Crystal, Symmetry, Method, Remark, Result
Ni4GaAl3, P4/mmm, DFT (r2SCAN), -, Bader partial charge averaged over Ni sites -1.48 e; Bader partial charge averaged over Ga sites 0.28 e; Bader partial charge averaged over Al sites 1.88 e
Fe3Rh12Ga, P4/mmm, DFT (r2SCAN), -, Bader partial charge averaged over Fe sites 0.79 e; Bader partial charge averaged over Rh sites -0.25 e; Bader partial charge averaged over Ga sites 0.68 e
Ca2MgGe2, "P4/mbm, no. 127", DFT (r2SCAN), -, Bader partial charge averaged over Ca sites 1.34 e; Bader partial charge averaged over Mg sites 1.15 e; Bader partial charge averaged over Ge sites -1.91 e
TlInS, "P21/m, no. 11", r2SCAN+rVV10, -, formation energy from the elements -0.4 eV/atom
EuBe2P2, "P-3m1, no. 164", DFT (r2SCAN), -, wavelength at the reflectance minimum 410 nm; dip reflectivity R_dip 30 %
C14H12N4O5, P-1, r2SCAN+rVV10, -, 2p orbital population per N atom (occupied states) 2.5; centroid of the occupied N 2p PDOS (E_VBM = 0) -6.58 eV
Ag2BiInS4, "Pmn21, no. 31", r2SCAN + spin-orbit coupling, -, valence-band spin splitting 0.00 meV; spin-splitting parameter α of the valence band 0.06 eV Å; SOC-induced conduction-band spin splitting 32 meV
Tl3SmBi2S6, "C2/m, no. 12", r2SCAN+rVV10, -, volume 27 Å³/atom
LuBiCd2O6, R-3, r2SCAN shifted to the HSE06 gap, -, index of refraction at 589 nm for light polarized perpendicular to the c-axis 2.27; RI at 589 nm (along c) 2.25
Ba2MnTaO6, "C2/c, no. 15", r2SCAN+U, -, hole effective mass along the b axis 1.1 mₑ; hole mass along an axis tilted 5° from [101] 1.1 mₑ; hole mass along an axis tilted 5° from [10−1] 1.5 mₑ
Rb2K3US6, C2/m, hybrid DFT (HSE06), -, theoretical Eg 0.1 eV
Bi2SeCl, "R-3m, no. 166", r2SCAN+rVV10, -, DOS at EF with SOC 0.11 per eV per atom
Mg2ZnMoO6, "R3, no. 146", DFT (r2SCAN), -, volume 11 Å³/atom
NaCaCeCl6, "P-31c, no. 163", r2SCAN+U shifted to the HSE06 gap, -, index of refraction at 589 nm for light polarized perpendicular to the c-axis 1.62; RI at 589 nm (along c) 1.59
Y6Sb3TeSe2, C2/m, r2SCAN+rVV10, -, Bader partial charge averaged over Y sites 1.71 e; Bader partial charge averaged over Sb sites -1.85 e; Bader partial charge averaged over Te sites -1.50 e; Bader partial charge averaged over Se sites -1.61 e
GdRu2Al10, "Cmcm, no. 63", DFT (r2SCAN), -, compression modulus 123 GPa
K3NaVBr6, "R-3m, no. 166", r2SCAN+U+rVV10, -, volume 33 Å³/atom
Mg14NiFeO16, "P4/mmm, no. 123", r2SCAN+U, -, 3d orbital population per Ni atom (occupied states) 8.2; centroid of the occupied Ni 3d PDOS (E_VBM = 0) -3.90 eV; 3d orbital population per Fe atom (occupied states) 6.2; centroid of the occupied Fe 3d PDOS (E_VBM = 0) -3.36 eV; 2p orbital population per O atom (occupied states) 5.5; centroid of the occupied O 2p PDOS (E_VBM = 0) -3.84 eV
Mg4Rh2AlSi, "P-6m2, no. 187", DFT (r2SCAN), -, compression modulus 92 GPa
YIr5Si2, "Immm, no. 71", DFT (r2SCAN), -, intensity reflection coefficient at 450 nm 50 %; intensity reflection coefficient at 550 nm 54 %; intensity reflection coefficient at 633 nm 55 %; intensity reflection coefficient at 650 nm 55 %
CdGa2Br2Cl2, C2/m, r2SCAN+rVV10, -, Bader partial charge averaged over Cd sites 1.12 e; Bader partial charge averaged over Ga sites 0.72 e; Bader partial charge averaged over Br sites -0.60 e; Bader partial charge averaged over Cl sites -0.68 e
Sr5Au2Sn, I4/mcm, DFT (r2SCAN), -, net magnetization 0.0 Bohr magnetons per atom
Rb3(O2)F5, "Cc, no. 9", hybrid DFT (HSE06), -, theoretical smallest direct gap 2.91 eV
La2Rh4CuP3, P-4m2, DFT (r2SCAN), -, absolute value of eQV_zz/h at the copper nucleus 3.69 MHz; highest-frequency Cu NQR line 1.84 MHz
ZrRh2Ir, P4/mmm, DFT (r2SCAN), -, "ħω_p (intraband, unscreened) 6.24 eV; minimum unscreened plasma energy over polarizations 6.04 eV; lowest plasmon excitation energy 9.94 eV; −Re(ε)/Im(ε) at a wavelength of 633 nm 0.22; solar absorptivity of the opaque material 37 %; visible light transmittance of a 10 nm film 25 %"
HfZr6Nb, "Amm2, no. 38", DFT (r2SCAN), "metallic, and in good metals electrons carry most of the heat", Pugh ratio (K/G) 3.54; longitudinal elastic wave velocity (vl) 4.32 km/s; shear-wave speed cs 1.96 km/s; average speed of sound 2.21 km/s; Debye characteristic temperature 233 K; minimal lattice thermal conductivity (k_min) 0.57 W/m·K
NaLiCa2Cl6, "R3, no. 146", r2SCAN + spin-orbit coupling, -, valence-band spin splitting 0.00 meV; SOC-induced conduction-band spin splitting 0.00 meV
NaUTiS4, "Imma, no. 74", DFT (r2SCAN), -, theoretical Eg 0.0 eV
Li4CeY3S8, R-3m, DFT (r2SCAN), -, electron effective mass mn* (density of states) 0.68 mₑ; effective density of states for electrons at room temperature 1.4e+19 per cm³; separation between the lowest conduction band and the next one of the same spin 0.00 eV; spin splitting between the conduction band edges 0.05 eV; valence-band density-of-states effective mass 18 mₑ; hole effective density of states (Nv) at room temperature 2e+21 per cm³
La6P5S, "C2/m, no. 12", r2SCAN+rVV10, -, "ħω_p (intraband, unscreened) 2.93 eV; lowest plasmon excitation energy 0.91 eV; width Δ(ħω) of the transparency band above the plasmon 0.41 eV; solar absorptivity of the opaque material 68 %; visible light transmittance of a 10 nm film 50 %; hyperbolic bandwidth 0.00 eV"
MgAg6Ga, P4/mmm, DFT (r2SCAN), -, bulk resistivity times mean free path along the axis where the product is largest 11.2 ×10⁻¹⁶ Ω m²
Ni5Ga, "Cmmm, no. 65", DFT (r2SCAN), -, stiffness coefficient c11 281 GPa; stiffness coefficient c12 170 GPa; stiffness coefficient c13 168 GPa; stiffness coefficient c22 273 GPa; stiffness coefficient c23 175 GPa; stiffness coefficient c33 275 GPa